| Compound | Space group | System | Theory | Remark | Result |
|---|---|---|---|---|---|
| Sr2Sb2Te | I4/mmm | (100) surface, 6.4 Å film | DFT-r2SCAN | - | E_vac − EF 3.85 eV |
| ZrTi5Fe4Cu2 | I4/mmm | - | DFT (LDA) | - | D(E) averaged from about 0.4 eV below to about 0.4 eV above EF 0.840 states/eV per atom; Zr3Fe2Cu–Ti3Fe2Cu mixing energy (P4/mmm endmembers as reference) 35.85 meV atom⁻¹ |
| Cd2HgS2Se | I-4m2 | As_S center, site fraction 1/10 | TPSS | doubtful | net magnetic moment of the simulation cell (spin only) 0.250 μB; maximum local spin moment 0.044 μB |
| NbW6Mo | P4/mmm | neutral Va_Mo center, supercell size: 32 atoms, reference: pure elements | DFT-HSE06 | doubtful: it includes the strain energy of another functional's geometry | defect formation energy 4.72 eV |
| SnSiGe2 | P-3m1 | (10-10) surface, 7.1 Å film, hydrogen-capped | DFT-HSE06 | - | calculated minimum direct band gap 1.244 eV |
| Y6TaNbO14 | C2/m | neutral O vacancy (site 2 of 5), 44-atom cell | DFT-HSE06 | doubtful: the result may have an error that comes from the set-up or the analysis | average outward displacement of the defect's nearest neighbors 0.279 Å |
| FrTl2Cl3 | I4/mmm | - | DFT-PBEsol | doubtful: the cell is unstable against strain in DFT | C11 26.65 GPa; C12 20.63 GPa; C13 6.31 GPa; C33 41.50 GPa; C44 -10.86 GPa |
| Hf4Zr2AlAs2 | Amm2 | - | DFT-PBEsol | - | D(E) averaged from about 0.4 eV below to about 0.4 eV above EF 0.437 states/eV per atom; GH 69.14 GPa; VRH-averaged elastic modulus E 176.9 GPa; Γ-point frequency of the computational cell's topmost phonon branch 433.6 cm-1; Zr6AlAs2–Hf6AlAs2 mixing energy (P-62m endmembers as reference) 27.51 meV atom⁻¹; Poisson's ratio (Hill) 0.279 |